compound  symmetry  case  method  remark  result
InGa2Sb3  #119  neutral Ga monovacancy, 30-atom host supercell, chemical potentials taken from the elemental phases  MACE-MPA-0 (machine-learned potential)  -  formation energy 1.36 eV
3C-SiC  #216  neutral interstitial C, supercell size: 54 atoms  PBE+D3  doubtful  net spin moment of the cell 0.000 μB
In2SeS  Pmn21  (100) surface, 6.0 Å film  HSE06@PBE  -  ionization potential 5.91 eV
Ca2Pd3Ge  #166  -  LAK  -  density of states within about 0.4 eV of the Fermi level 0.309 states/eV per atom